DFT results

La6In2CO (Fm-3m) | LDA+U | density of states within about 0.4 eV of the Fermi energy: 0.620 states/eV per atom
Ca2PdAu (P4/mmm), Cd-for-Ca substitution (CdCa), 1 in every 16 substituted | hybrid DFT (HSE06) | density of states within about 0.4 eV of the Fermi energy: 0.352 states/eV per atom
TiFeSi (P-62m), vanadium-for-Ti substitution, 1 in every 9 substituted | DFT-PBEsol | density of states within about 0.4 eV of the Fermi energy: 0.666 states/eV per atom | spin polarization near the Fermi level: 30.74 % | net magnetic moment of the simulation cell (spin only): 7.693 μB | largest on-site spin moment: 0.966 μB
gamma′-Fe3NiN | optPBE-vdW | density of states within about 0.4 eV of the Fermi energy: 1.158 states/eV per atom | spin polarization near the Fermi level: -39.47 % | largest on-site spin moment: 2.067 μB
Zr3W3N4 (C2), neutral Zr-on-W antisite (ZrW) (site 2 of 2), supercell size: 30 atoms | DFT (r2SCAN) | density of states within about 0.4 eV of the Fermi energy: 0.376 states/eV per atom
niobium gallium carbide (R-3m), In-for-Ga substitution (InGa), 1 in every 7 substituted | hybrid DFT (HSE06) | density of states within about 0.4 eV of the Fermi energy: 0.375 states/eV per atom
PdNi7GeSi7 (Pm), neutral Si vacancy (VSi) (site 4 of 7), supercell size: 32 atoms | DFT-PBEsol | density of states within about 0.4 eV of the Fermi energy: 0.308 states/eV per atom
HfIr2Zn (Fm-3m), Ga-for-Zn substitution (GaZn), 1 in every 8 substituted | SOGGA (remark: doubtful) | density of states within about 0.4 eV of the Fermi energy: 0.399 states/eV per atom